Simulation summary

formula & symmetry & system & theory & remark & result \\
\hline
gas-phase reaction [In(OtBu)]2 → 2 In(OtBu) & - & - & a collision-limit estimate on PBE0-D3(BJ) & not checked against measurements & log₁₀ of the upper-bound high-pressure-limit rate coefficient in s⁻¹ at 200 °C 4.5; log₁₀ of the upper-bound high-pressure-limit rate coefficient in s⁻¹ at 300 °C 7.2; log₁₀ of the upper-bound high-pressure-limit rate coefficient in s⁻¹ at 400 °C 9.0 \\
association complex formed by WOF₄ and Zn(C₂H₅)₂ in the gas phase before they exchange ligands to yield WO(C₂H₅)F₃ and Zn(C₂H₅)F & - & singlet & ωB97X-D3(BJ) & - & zinc–fluorine distance for the bond that the reaction forms 2.44 Å; Zn–F Mayer BO (bond made in the reaction) 0.07 \\
clean (001) face of TiSi₂ in the C54 structure & - & intact adsorbed AlCl3, coverage 0.64 per nm² & r2SCAN on r2SCAN+rVV10 geometries & the thin slab distorts; the surface is metastable, as it has a lower form; at best metastable, as a reacted form is lower; a bond of the surface opens & work function Φ of the adsorbate/substrate system 4.32 eV \\
bare Mo(110) vs. amorphous Si₃N₄, NH₂ and NH densities 4.3 and 4.3 nm⁻² & - & initial uptake of MoCl5 after the inhibitor trimethoxy(phenyl)silane (100 Pa; a full layer wherever it stays), precursor at 10 Pa & transition-state theory on rev-vdW-DF2//r2SCAN+rVV10 (no better than guessing on published processes) & this method missed its lab check on sticking probabilities; first steps on ideal surfaces, not a film's selectivity; one patch of a glass that a learned potential made; the slab has a lower form; this approach missed its lab check on selectivity; uptake on Mo(110) may be too high; uptake on Si3N4 may be too high & orders of magnitude by which uptake on Mo(110) is faster than on Si₃N₄ at 250 °C 0.0; orders of magnitude by which uptake on Mo(110) is faster than on Si₃N₄ at 400 °C 0.5 \\
homoepitaxial W adatom on W(110) under 1.5% biaxial compressive strain & - & - & r2SCAN+rVV10 & - & d_min(adatom–W) at the lowest-energy adsorption site 2.45 Å; adsorption height at the most stable site, measured from the clean surface's topmost atom 1.86 Å; net atomic charge from Bader analysis at the most stable site -0.19 e; adatom spin moment magnitude (Hirshfeld) at the preferred adsorption site 0.00 Bohr magnetons \\
the reaction AlH(N(CH3)2)2* → Al(N(CH3)2)2* + H* on Al-terminated θ-CuAl2(001) & - & - & harmonic transition-state theory on r2SCAN+rVV10//rev-vdW-DF2 & the same calculation in rev-vdW-DF2 missed its lab check on barriers & 200 °C forward rate constant, log10(k/s⁻¹) 3.9; 300 °C forward rate constant, log10(k/s⁻¹) 5.7; 400 °C forward rate constant, log10(k/s⁻¹) 7.0; log10 of the reverse rate constant in s⁻¹ at 300 °C, per site at unit coverages 10.5; log10 of the reaction probability per gas-surface collision at 300 °C 0.0 \\
gallium–iridium neutral-atom pair in isolation & - & lowest electronic state found, relative to the separate atoms & scalar-relativistic r2SCAN & not checked against measurements & interatomic potential at 0.35 Å 8264.8 eV; interatomic potential at 0.4 Å 5623.2 eV; interatomic potential at 0.45 Å 3958.8 eV; interatomic potential at 0.5 Å 2843.7 eV; interatomic potential at 0.6 Å 1488.7 eV; interatomic potential at 0.7 Å 814.6 eV \\
an isolated pair of neutral Ca and Y atoms & - & lowest electronic state found, relative to the separate atoms & scalar-relativistic CCSD(T) & not checked against measurements; less sure, as one determinant describes the pair poorly & interatomic potential at 2.2 Å 2.940 eV; interatomic potential at 2.4 Å 1.832 eV \\
a-SiO₂ surface terminated by 4.1 Si-CH₃ nm⁻² & - & reaction MoOCl4 → MoOCl4* (with its Mo=O added across a bond of the surface's Si, which opens), 1.45 nm² cell & HSE06-D3(BJ)//r2SCAN+rVV10 & r2SCAN+rVV10 missed its lab check on barriers; an unconfirmed saddle; may include the release of crowding strain; one patch of a glass that a learned potential made; the slab may have a lower form & Ea from the adsorbed state 1.45 eV; ΔE‡ relative to the separated reactants 0.62 eV \\
gas-phase reaction InH2Me → InHMe + H & - & - & a collision-limit estimate on ωB97M-V//PBE0-D3(BJ) & not checked against measurements & log₁₀ of the upper-bound high-pressure-limit rate coefficient in s⁻¹ at 200 °C -16.7; log₁₀ of the upper-bound high-pressure-limit rate coefficient in s⁻¹ at 300 °C -10.8; log₁₀ of the upper-bound high-pressure-limit rate coefficient in s⁻¹ at 400 °C -6.7 \\
gaseous TiCl3(OMe)⁻ & - & doublet, anion of: trichloro(methoxo)titanium & ωB97X-D3(BJ) & - & zero-point energy correction 1.222 eV \\
H2O adsorbed on bare hexagonal La2O3(0001) & - & coverage 0.83 per nm², intact & RPBE-D3//r2SCAN+rVV10 & - & E_ads (negative for stable adsorption) -0.50 eV \\
rhodium aluminide (RhAl) & #221 & off-center substitutional O at the Al site & PBEsol & not checked against measurements & defect formation energy relative to the lowest-energy O site at the Rh-rich limit where a native defect becomes spontaneous 0.59 eV; defect formation energy relative to the lowest-energy O site at the Al-rich limit where a native defect becomes spontaneous 4.27 eV; ΔEf relative to the most stable O site (midpoint chemical potentials) 2.43 eV \\
gaseous Te(NH2)2 & - & name: diamidotellurium & r2SCAN-D4//ωB97X-D3(BJ) & not checked against measurements & IE_v 8.18 eV; adiabatic ionization energy 7.58 eV; EA_ad 0.41 eV; anion VDE 1.49 eV \\
hexafluoroacetylacetone (enol) adsorbed on bare Si0.5Ge0.5(100), with buckled dimers (p(2×2)) & - & coverage 0.82 per nm², intact & RPBE-D3//r2SCAN+rVV10 & the same calculation in r2SCAN+rVV10 missed its lab check; one random arrangement of the alloy & E_ads (negative for stable adsorption) -1.68 eV \\
Ni-doped tetragonal (P42/nmc) ZrO₂ with Ni on 3.12% of cation sites and compensating vacancies on 1.56% of O sites & - & stress-free, one quasi-random Zr31NiO63 cell & r²SCAN & the same calculation in r2SCAN+rVV10 missed its lab check & average clamped static dielectric constant 52.8; minimum principal value of the static relative permittivity tensor at fixed strain 19.0; middle principal static relative permittivity at fixed strain 67.9; largest principal static dielectric constant at fixed strain 71.5 \\
BBr₃···SiH₂ reactant complex on the gas-phase insertion pathway to BBr₂SiH₂Br & - & singlet & ωB97M-V//ωB97X-D3(BJ) & not checked against measurements & enthalpy relative to the separated reactants at 298 K -93.4 kJ mol⁻¹ \\
one adsorbed Cu atom at an A-type step (square microfacet) of Cu(111) with an alternating Cu–Zn step edge & - & - & PBEsol & the added element's arrangement is assumed & step-foot site energy referenced to the terrace -0.668 eV \\
N2O adsorbed on hydroxylated wurtzite ZnO(0001), with 5.6 bridging OH per nm² & - & coverage 0.92 per nm², intact & r2SCAN+rVV10 & the slab has an unscreened polarization field & shortest nonbonded O···Zn distance between adsorbate O and surface Zn 2.89 Å; largest change in N-O bond length on adsorption 0.001 Å; largest change in d(N–N) from the free to the adsorbed molecule 0.000 Å \\
wurtzite-phase Al₀.₆₇Sc₀.₃₃N (0001) layer between two grounded W-terminated WN (0001) contacts & - & 8 cation planes thick, ordered alloy with zigzag chains of the rarer cation, NiAs-type WN strained to fit the film, abrupt single-domain model & r2SCAN+rVV10 & not checked against measurements & zero-field out-of-plane polarisation of the structure at the film centre, referenced to the layered hexagonal structure 111.6 μC/cm2; electric displacement D at the film center 114.3 μC/cm2; out-of-plane strain εzz in the middle of the film (vs. bulk at the same in-plane lattice constants) 0.6 %; average out-of-plane polar cation–anion displacement in the bulk 0.50 Å \\
gas-phase ion-pair formation e⁻ + GaMe2(tBu) → GaMe(tBu)⁺ + CH3⁻ + e⁻ & - & - & r2SCAN-D4//ωB97X-D3(BJ) & not checked against measurements & thermochemical reaction threshold ΔE(0 K) 8.86 eV \\
amorphous-phase InGaZnO₄ & - & Ga atom (with a share of the trapped electrons; neighbours O at 1.89, 1.90 and 1.99 Å; nearest metal Zn at 2.58 Å; 1.32 Å from the defect) at an O vacancy (charge 0; the missing O was bonded to 2 Ga and 1 Zn; nearest metals Ga at 1.3 Å, Zn at 1.9 Å, Ga at 2.5 Å, Ga at 3.1 Å and Zn at 3.4 Å) & HSE06 on r2SCAN geometries & such values missed their lab check; a learned potential made the glass & NQCC C_Q for Ga-71 -16.4 MHz; ηQ 0.36 \\
zinc-blende AlAs & F-43m & Co on Al's site, charge -1, 3 unpaired electrons, no free-carrier scattering, 1e20 defects/cm³ & r2SCAN + T-matrix and Boltzmann transport & this method missed its lab check on dopants that give free carriers; the defect's scattering is probably a little low; leaves out scattering by the defect's spin or reorientation & ⟨τph-def⁻¹⟩ at 0.5 THz (IFC perturbation only) 0.0042 ns⁻¹; ⟨τph-def⁻¹⟩ at 1 THz (IFC perturbation only) 0.075 ns⁻¹; ⟨τph-def⁻¹⟩ at 1.5 THz (IFC perturbation only) 0.43 ns⁻¹; ⟨τph-def⁻¹⟩ at 2 THz (IFC perturbation only) 1.7 ns⁻¹; ⟨τph-def⁻¹⟩ at 3 THz (IFC perturbation only) 8.6 ns⁻¹; ⟨τph-def⁻¹⟩ at 4 THz (IFC perturbation only) 12 ns⁻¹ \\
alpha-gallium mononitride & - & Ag incorporated on the Ga sublattice & r2SCAN with HSE06 band edges & - & maximum stable charge state, q_max 1 e; lowest stable charge state -2 e \\
an extra Mo atom in hydrogenated amorphous silicon nitride (SiN:H) with 20% H & - & charge +1, mean over cells & r2SCAN+rVV10 on r2SCAN geometries & not checked against measurements; the glass is a bond-switching model; a lower path may be missing; an electronic state is unsure; a saddle is unconfirmed & migration barrier over 10 Å from the lowest-energy site 2.94 eV \\
bare Ru(0001) & - & C atom (bonded to 3 H, and to 3 Ru of the surface) of intact adsorbed CH3, coverage 0.99 per nm² & r2SCAN ΔSCF on r2SCAN+rVV10 geometries & not checked against measurements & ΔBE(C 1s) vs. C bonded to 4 H in gas-phase CH₄, after adding the work function Φ of the adsorbate-free surface -1.70 eV; carbon 1s chemical shift (initial-state part, relative to carbon bonded to 4 H in CH₄ vapour, after adding the work function of the surface without adsorbates) 2.46 eV; C 1s binding-energy shift due to final-state effects, relative to carbon bonded to 4 hydrogen atoms in gaseous CH₄, after adding the work function of the surface without adsorbates -4.16 eV \\
bare (100) face of TiC & - & - & PBEsol ΔSCF on r2SCAN+rVV10 geometries & its lab check passed, but had no case like this; its calibration, in a metal, may not carry over & Ti 2p3/2 XPS peak position in the bulk (interior line, binding energy from the Fermi level, calibrated to one measured peak) 454.27 eV \\
the transition state of the gas-phase ligand exchange Ni(CH2CHCH2)Cp + SiH2Cl2 → NiCpCl + SiH2ClCH2CHCH2 & - & triplet path & ωB97X-D3(BJ) & - & r(Si–C) for the bond being formed 2.47 Å; Mayer bond order of the forming Si-C bond 0.41 \\
a-In–Ga–Zn–O with cation ratio In:Ga:Zn = 2:2:1 & - & Zn atom (bonded to 4 O at 1.92 to 2.02 Å), defect-free, quenched sample 8 & LAK on r2SCAN geometries & such values missed their lab check; a learned potential made the glass & ⁶⁷Zn quadrupole coupling C_Q (eQV_zz/h) 15.5 MHz \\
wurtzite aluminium nitride & - & defect pair of B incorporated on the Al sublattice and a H interstitial defect, charge +1, atom: N with 1 H at 1.01 Å and 3 Al at 1.88 to 1.90 Å, 1.0 Å from the defect & r2SCAN ΔSCF & such values missed their lab check & N 1s core-level binding energy shift from the defect-free crystal 1.30 eV; N 1s BE shift due to initial-state effects, relative to the perfect lattice 0.95 eV; final-state contribution to the N 1s core-level shift relative to the perfect crystal 0.35 eV \\
amorphous WO3 with 4.1 OH per nm² (a model of tungsten's native oxide) & - & dichlorobis(cyclopentadienyl)hafnium adsorbed, 1.46 nm² cell & transition-state theory on rev-vdW-DF2//r2SCAN+rVV10 & not checked against measurements; one patch of a glass that a learned potential made & Arrhenius activation energy for molecular desorption (250 °C) 0.80 eV; decadic logarithm of the molecular desorption rate constant in s⁻¹ at 150 °C 8.4; decadic logarithm of the molecular desorption rate constant in s⁻¹ at 250 °C 10.2; decadic logarithm of the molecular desorption rate constant in s⁻¹ at 350 °C 11.4; decadic logarithm of the molecular desorption rate constant in s⁻¹ at 450 °C 12.3 \\
cesium–osmium neutral-atom pair in isolation & - & lowest electronic state found & scalar-relativistic r2SCAN & - & energy spacing of the two most stable electronic configurations identified at an interatomic distance of 1.2 Å 0.77 eV; energy spacing of the two most stable electronic configurations identified at an interatomic distance of 1.4 Å 0.81 eV; energy spacing of the two most stable electronic configurations identified at an interatomic distance of 1.5 Å 0.17 eV; energy spacing of the two most stable electronic configurations identified at an interatomic distance of 1.6 Å 0.32 eV; energy spacing of the two most stable electronic configurations identified at an interatomic distance of 2 Å 0.78 eV; energy spacing of the two most stable electronic configurations identified at an interatomic distance of 2.2 Å 0.06 eV \\